{"formula": "alpha-sodium azide(11-1) slab", "xc": "r2SCAN+rVV10", "surface energy per unit area [J/m²]": 0.2}
{"formula": "antiperovskite Ca3PN(010) slab", "sg": "Pnma, orthorhombic", "xc": "r2SCAN+rVV10", "remark": "may be polar", "surface energy per unit area [J/m²]": 1.3}
{"formula": "SrIr2B2(001) slab", "sg": "I4/mmm, tetragonal", "case": "a different cut", "xc": "PBE", "surface energy per unit area [J/m²]": 1.1}
{"formula": "CaPdH(010) slab", "sg": "Cmcm, orthorhombic", "xc": "r2SCAN", "surface energy per unit area [J/m²]": 0.6}
{"formula": "LaBN2(010) slab", "sg": "Cmc21, orthorhombic", "xc": "r2SCAN+rVV10", "surface energy per unit area [J/m²]": 1.4}
{"formula": "Ir2BeB2(001) slab", "sg": "I4/mmm, tetragonal", "xc": "PBE", "surface energy per unit area [J/m²]": 2.7}
{"formula": "Li2BaO2(101) slab", "sg": "I4/mcm, tetragonal", "xc": "r2SCAN", "surface energy per unit area [J/m²]": 0.6}
{"formula": "CsCl-type YAl(210) slab", "xc": "r2SCAN+rVV10", "remark": "perhaps lowered by a distortion", "surface energy per unit area [J/m²]": 1.4}